Calculated properties

Within r²SCAN, TaZnAl2 (I-4m2) is found to have a ρ(300 K) of 13.2 μΩ cm.